{"formula": "HfCu4Zn", "sg": "F-43m", "xc": "MS-B86bl", "formation energy from the elements [eV atom⁻¹]": -0.18}
{"formula": "W2Mg3N6", "sg": "I4/mmm", "xc": "HSE", "formation energy from the elements [eV atom⁻¹]": -0.39}
{"formula": "In3Cu2TiZr2", "sg": "Amm2", "xc": "GGA-PBEsol", "formation energy from the elements [eV atom⁻¹]": -0.25}
{"formula": "KRbCs2H4", "sg": "P4/mmm", "xc": "rev-vdW-DF2", "formation energy from the elements [eV atom⁻¹]": 0.00}
{"formula": "Zn2Pd2MgSr", "sg": "P-3m1", "xc": "GGA-PBEsol", "formation energy from the elements [eV atom⁻¹]": -0.51}
{"formula": "Ta2GaC MAX phase", "sg": "P63/mmc", "xc": "HSE", "remark": "doubtful: it includes the strain energy of another functional's geometry", "formation energy from the elements [eV atom⁻¹]": -0.65}
{"formula": "tetragonal NbLaO4", "xc": "r2SCAN+D3(BJ)", "remark": "doubtful: it includes the strain energy of another functional's geometry", "formation energy from the elements [eV atom⁻¹]": -3.44}
{"formula": "Cu3NiLa2", "sg": "Pmm2", "xc": "HSE", "formation energy from the elements [eV atom⁻¹]": -0.23}
{"formula": "SnNbSSe3", "sg": "P3m1", "xc": "r2SCAN+rVV10", "remark": "doubtful: it includes the strain energy of another functional's geometry", "formation energy from the elements [eV atom⁻¹]": -0.58}
{"formula": "MgCaGe", "sg": "P4/nmm", "xc": "PET-OMat-S (machine-learned potential)", "formation energy from the elements [eV atom⁻¹]": -0.54}
{"formula": "Cs2LiNaS2", "sg": "C2/m", "xc": "GGA-PBEsol", "formation energy from the elements [eV atom⁻¹]": -0.99}
{"formula": "PdKCsH2", "sg": "I4mm", "xc": "HSE", "remark": "doubtful: it includes the strain energy of another functional's geometry", "formation energy from the elements [eV atom⁻¹]": -0.30}
{"formula": "Li2Mg2AlGaO6", "sg": "C2", "xc": "r²SCAN", "formation energy from the elements [eV atom⁻¹]": -2.67}
{"formula": "RbNaBr2", "sg": "R-3m", "xc": "GGA-PBEsol", "formation energy from the elements [eV atom⁻¹]": -1.74}
{"formula": "Sc2S", "sg": "P63mc", "xc": "r²SCAN", "formation energy from the elements [eV atom⁻¹]": -1.41}
{"formula": "Cd3HgS2Te2", "sg": "P3m1", "xc": "WC", "formation energy from the elements [eV atom⁻¹]": -0.38}
{"formula": "Pt2Zr2Se7Te", "sg": "P3m1", "xc": "optB86b-vdW", "remark": "doubtful: it includes the strain energy of another functional's geometry", "formation energy from the elements [eV atom⁻¹]": -0.85}
{"formula": "K2GeSeTe", "sg": "P21/m", "xc": "HSE", "formation energy from the elements [eV atom⁻¹]": -0.82}
{"formula": "Al2MgSi2", "sg": "P-3m1", "xc": "r²SCAN", "formation energy from the elements [eV atom⁻¹]": -0.02}
{"formula": "BiSbO3", "sg": "Pna21", "xc": "r²SCAN", "formation energy from the elements [eV atom⁻¹]": -1.36}
{"formula": "ZnHg2CdS4", "sg": "Cm", "xc": "GGA-PBEsol", "formation energy from the elements [eV atom⁻¹]": -0.45}
{"formula": "Cd5PbSe6", "sg": "C2/m", "xc": "DFT-LDA", "formation energy from the elements [eV atom⁻¹]": -0.48}
{"formula": "SrGeP", "sg": "P4/nmm", "xc": "GGA-PBEsol", "formation energy from the elements [eV atom⁻¹]": -0.68}
{"formula": "SnAuAg", "sg": "R-3m", "xc": "AM05", "formation energy from the elements [eV atom⁻¹]": -0.02}
{"formula": "Ga3SbTe2", "sg": "P-3m1", "xc": "GGA-PBEsol", "formation energy from the elements [eV atom⁻¹]": -0.14}
{"formula": "ZrHfSi", "sg": "Ima2", "xc": "r2SCAN+SOC", "formation energy from the elements [eV atom⁻¹]": -0.81}
{"formula": "In5PBi2Sb2", "sg": "C2/m", "xc": "r²SCAN", "formation energy from the elements [eV atom⁻¹]": -0.02}
{"formula": "HfY3Mg2", "sg": "P4/mmm", "xc": "MACE-MPA-0 (machine-learned potential)", "formation energy from the elements [eV atom⁻¹]": 0.00}
{"formula": "AgPtCd2", "sg": "P4/mmm", "xc": "r²SCAN", "formation energy from the elements [eV atom⁻¹]": -0.22}
{"formula": "SnLiN", "sg": "P63mc", "xc": "SevenNet-l3i5 (machine-learned potential)", "formation energy from the elements [eV atom⁻¹]": -0.21}
{"formula": "NbGe", "sg": "P63/mmc", "xc": "HSE", "remark": "doubtful: it includes the strain energy of another functional's geometry", "formation energy from the elements [eV atom⁻¹]": -0.09}
{"formula": "ordered Sr0.5Ca0.5N6", "sg": "F222", "xc": "r²SCAN", "formation energy from the elements [eV atom⁻¹]": -0.21}